1. aqueous equilibrium [Sc(H2O)7]³⁺ + Br⁻ ⇌ [ScBr(H2O)5]²⁺ + 2 H2O: LC-ωPBE-D3(BJ)/SMD//B3LYP-D4 with no outer waters (remark: the same calculation in ωB97M-V/SMD missed its lab check; the method's mean absolute error on like measurements is 10.4 log units) log10 of the binding constant at 25 °C 7.4
2. P-4m2 InAlP2 doped with 1.4×10^21 cm^-3 Ge on P sites (6.25% substitution), periodically doped ordered alloy, neutral impurities, r2SCAN cell parameters from before doping, excluding SOC: r²SCAN (remark: not checked against measurements) shift on doping of the lowest level into which the conduction band edge splits (minority spin) 0.033 eV, spectral weight of the lowest level into which the conduction band edge splits (minority spin) 47 %, shift on doping of the second-lowest level into which the conduction band edge splits (minority spin) 0.086 eV, spectral weight of the second-lowest level into which the conduction band edge splits (minority spin) 49 %
3. amorphous InGaZnO4 (cooled at 270 K/ps), O atom (of a hydroxyl; neighbours Ga at 1.89 Å (which has 5 O), In at 2.27 Å (6 O), Ga at 2.31 Å (5 O); H at 1.002 Å; 1.0 Å from the defect) at interstitial H (charge +1; as a hydroxyl; nearest metals Ga at 2.5 Å, Ga at 2.6 Å, Ga at 2.7 Å, In at 2.8 Å and Zn at 2.8 Å), 1 eV broadening, energy scale calibrated to ZnO's measured peak: r2SCAN with half a core hole (remark: not checked against measurements; a learned potential made the glass) peak cross-section of the O K-edge absorption (1st of 2 peaks) 0.94 Mb, peak cross-section of the O K-edge absorption (2nd of 2 peaks) 1.69 Mb
4. amorphous 5:1:6 indium-gallium-zinc oxide, O atom (bonded to 1 In and 3 Zn; 3.38 Å from the defect) at an O vacancy (charge +2; the missing O was bonded to 1 In and 2 Zn; nearest metals In at 2.2 Å, Zn at 2.7 Å, Zn at 2.8 Å, Zn at 2.8 Å and Zn at 3.0 Å): LAK on r2SCAN geometries (remark: such values missed their lab check; a learned potential made the glass; includes a lasting rearrangement of the glass) quadrupole coupling C_Q of ¹⁷O 1.89 MHz